Calculated properties

r2SCAN+rVV10 gives CsNaLi₆Si₈O₂₀ in P-1 a volume per atom of 13.1 Å³/atom.
HSE06 gives Ca3SbN in P63/mmc a calculated band gap of 1.55 eV.
r2SCAN predicts that a LaThB₄C₂(10-14) slab in R-3m has a vacuum work function of 2.87 eV.
r2SCAN+rVV10 gives GeOF₂ in Pnnm a ΔEf of -2.28 eV per atom.